rhombohedral RuRhCo2 (space group R-3m)
functional: DFT (PBEsol)
mean atomic volume: 12 Å³ per atom